Crystal, Space group, Functional, Elastic constant C13 [GPa], Elastic constant C33 [GPa], Elastic constant C44 [GPa], Poisson's ratio (Hill), Empirical-model Hv [GPa], Polycrystalline longitudinal sound velocity [km s⁻¹]
rhombohedral Ga3BP4, R3m, DFT (PBEsol), 47.01, 220.5, 55.01, 0.241, 9.086, 6.651